the gas-phase ligand exchange via proton transfer HfI₄ + (CH₃)₂NNH₂ → Hf(CH₃N(CH₃)NH)I3 + HI was studied in PW6B95-D3(BJ)//ωB97X-D3(BJ) (remark: the same calculation in ωB97M-V missed its lab check on activation energies), where its enthalpy of the singlet transition state for step 1 of 2 relative to the separated reactants at 298 K equals 4.1 kJ mol⁻¹.
the gas-phase ligand exchange VOCl3 + Al(N(CH3)2)3 → VO(N(CH3)2)Cl2 + Al(N(CH3)2)2Cl was studied in r²SCAN-D4//ωB97X-D3(BJ) (remark: not checked against measurements; one step's saddle wasn't found in DFT), where its enthalpy of the singlet transition state for step 1 of 2 relative to the separated reactants at 298 K equals -45.2 kJ mol⁻¹.
Within ωB97M-V//ωB97X-D3(BJ) (ωB97X-V for some structures), vapor-phase SiCl₂ insertion into a bond of RuCl₂(CO)₃ producing Ru(SiCl₃)Cl(CO)₃ (remark: this method missed its lab check on activation energies) is found to have an enthalpy of the singlet transition state for step 2 of 2 relative to the separated reactants at 298 K of -213.8 kJ mol⁻¹.
the ligand redistribution MoBr₄(g) + Al(CH₃)₃(g) → Mo(CH₃)Br₃(g) + Al(CH₃)₂Br(g) was studied in PW6B95-D3(BJ)//ωB97X-D3(BJ) (ωB97X-V for some structures) (remark: not checked against measurements; one step's saddle wasn't found in DFT), where its relative enthalpy of the triplet transition state for step 2 of 2 at 298 K (separated reactants = 0) equals -80.3 kJ mol⁻¹.